transition-state theory on ωB97M-V//r2SCAN+rVV10 run on amorphous SiO2 surface with an OH density of 4.1 nm⁻², MoO2Cl2 adsorbed on a full inhibitor layer of 2,2,6,6-tetramethyl-3,5-heptanedione (enol) (bound by Hthd + OH* → C11H19O2* + H2O; 1.4 per nm²), A = 1.45 nm² per cell (remark: not checked against measurements; one patch of a glass that a learned potential made; the reference layer relaxed to a lower form; the slab has a lower form; with estimated vibrations) finished: Arrhenius activation energy for molecular desorption (400 °C) = 0.73 eV, log10 of the molecular desorption rate constant in s⁻¹ at 250 °C = 10.5, log10 of the molecular desorption rate constant in s⁻¹ at 400 °C = 12.1, log10 of the molecular desorption rate constant in s⁻¹ at 550 °C = 13.0